Simulation summary

[GGA-PBEsol] Hf2WZr2C5 in No. 166: E_form = -0.78 eV per atom
[MACE-MPA-0 (machine-learned potential)] Sr2AuIn in Amm2: E_form = -0.56 eV per atom